Calculated properties

[rVV10] AlBNAs [P6̄m2, No. 187], on the lattice of AlBNP (remark: without LO-TO splitting): top zone-centre optical mode = 1026 cm⁻¹
[AM05] SnSi7 [Pm]: average volume per atom = 21.6 Å^3/atom
[PBE+D3(BJ)] ordered InSe₀.₇₅S₀.₂₅ [P3m1, No. 156]: harmonic average of the effective mass of holes over crystal directions = 0.141 mₑ
[r2SCAN+D3(BJ)] ordered TiS₁.₄Se₀.₆ [P3m1, No. 156], on the lattice of Hf5S7Se3 (remark: doubtful: the gap is so narrow that the bands may be crossed or inverted): theoretical min. direct gap = 0.042 eV
[EAM (force field)] Ni₃Pt₂Co₃ [P4̄m2, No. 115]: average volume per atom = 11.6 Å^3/atom
[DFT (r2SCAN)] ordered In₀.₅Al₀.₅P₀.₅As₀.₅ [R3m, No. 160], on the lattice of InAlPSb: theoretical E_g = 0.57 eV
[DFT (LDA)] NbSeTe [P3m1]: DOS near E_F (about ±0.4 eV) = 0.753 states/eV per atom
[PBE+D3(BJ)] antimony(III) oxyfluoride [P2₁/c, No. 14]: static relative permittivity = 33.8